compound & system & theory & remark & log10 of the ratio of the uptake rate on W(110) to that on Si2N2O at 150 °C & log10 of the ratio of the uptake rate on W(110) to that on Si2N2O at 250 °C & log10 of the ratio of the uptake rate on W(110) to that on Si2N2O at 350 °C \\
\hline
bare W(110) versus amorphous Si2N2O with 1.7 NH2, 3.4 OH and 3.4 NH per nm² & initial uptake of tetrakis(dimethylamido)hafnium after the inhibitor aniline (100 Pa; a full layer wherever it stays), precursor at 10 Pa & transition-state theory on rev-vdW-DF2//r2SCAN+rVV10 (no better than guessing on published processes) & this method missed its lab check on sticking probabilities; first steps on ideal surfaces, not a film's selectivity; one patch of a glass that a learned potential made; the slab has a lower form; this approach missed its lab check on selectivity; uptake on W(110) is rough & -3.8 & -2.6 & -1.8 \\